TiBrCl(100) surface (P4/nmm), 9.2 Å slab
functional: GGA-PBEsol
remark: doubtful: it includes the strain energy of another functional's geometry
surface energy: 0.25 J/m2

Fe<sub>3</sub>Sn(0001) surface (P6<sub>3</sub>/mmc), 4.3 Å slab
functional: GGA-PBEsol
surface energy: 1.63 J/m2